DFT results

Te solute atom in the Σ9 (221)/[11̄0] symmetric tilt GB of face-centred cubic Ag, Ag substitutional site, 0.6 Å off the boundary plane, 1 solute/0.76 nm²; r2SCAN meta-GGA (remark: this method missed its lab check); segregation energy relative to a substitutional site in bulk Ag (negative = favorable segregation) -0.34 eV